DFT results

At the PBEsol level, a neutral Hg-on-Te antisite defect (HgTe) (site 5 of 5) in Cd₄HgTe₅ (Cm) (30-atom supercell, referenced to the pure elements) shows an E_f of 2.15 eV.

Experimentally, CdO (Fm-3m) has a mean surface energy of 0.5 J/m² (rough surface enthalpy from heat of dissolution of powder, heat of solution calorimetry). At the r2SCAN+D4+SOC level, the (10-11) CdO surface (P6₃/mmc) (8.2 Å thick film) (remark: doubtful: it includes the strain energy of another functional's geometry) shows an E_surf of 1.18 J/m².

According to PET-OMat-S+D3(BJ) (machine-learned potential), AlPS4 (C2/m) has a bulk modulus of 34 GPa.

According to r²SCAN, the (10-10) Y₃RuIn₃Ge₂ surface (P-62m) (18.8 Å thick film) has an E_surf of 1.15 J/m².

According to OFR2, a substitutional Na impurity at the Zr site (NaZr) in Zr₆PtPd (Pm-3) (1 in every 24 substituted) has a density of states within about 0.4 eV of the Fermi energy of 1.132 states/eV per atom.

At the r²SCAN level, a neutral Mg vacancy (VMg) (14-fold site) in Mg₃Ag₇Ga₂ (I4/mmm) (calculated in a cell of 24 atoms) shows a density of states within about 0.4 eV of the Fermi energy of 0.278 states/eV per atom.

According to LDA, the (001) CoCr₂Te₄ surface (C2/m) (11.6 Å thick film) has a density of states within about 0.2 eV of the Fermi energy of 0.778 states/eV per atom, a spin polarisation near the Fermi level of 32.04 % and a maximum site-projected spin moment of 3.417 μB.

According to r²SCAN, the (100) BaCu₂GaS₄ surface (I-42m) (12.7 Å thick film) has an E_surf of 0.32 J/m².

According to HSE06, Sc₄Ag₂InAl (R-3m) has a density of states within about 0.4 eV of the Fermi energy of 0.495 states/eV per atom.

At the N12 level, a thin film exposing the (010) face of RbCo₃O₆ (thickness ≈ 13 Å, indices referred to the ordered cell, Ir substituted for the outermost Co) shows a maximum site-projected spin moment of 0.720 μB.

According to r²SCAN, Sb substituting for Mg (site 2 of 3) in Mg5Zn3O8 (P2/m) (1 in 10) (remark: doubtful: a missing or small moment may come from starting with too little spin, or none) has a substitution energy of 8.61 eV.

At the HSE06 level, Ti substituting for Zr in Zr2Pd9Ga (P4/mmm) (1 in 4) shows a density of states within about 0.4 eV of the Fermi energy of 0.183 states/eV per atom.